DFT results

Formula  Space group  Functional  Calculated density [g cm⁻³]  ΔE vs. competing phases [meV per atom]  E_coh [eV atom⁻¹]
Ni₅V₂O₈F₄  No. 12  r2SCAN+rVV10  4.87  17  5.27